{"formula": "Mn₃Au₄", "sg": "I4/mmm", "case": "(110) surface plane, 7.0 Å film", "xc": "GAM", "remark": "not the ground state", "N(E) within ~0.2 eV of E_F [states/eV per atom]": 0.560, "spin polarization P close to the Fermi level [%]": -37.77, "maximum site-projected spin moment [Bohr magnetons]": 4.218}
{"formula": "TiNbGe₂Si₂", "sg": "C2", "case": "(100) surface plane, 6.4 Å film", "xc": "r²SCAN", "N(E) within ~0.2 eV of E_F [states/eV per atom]": 0.511}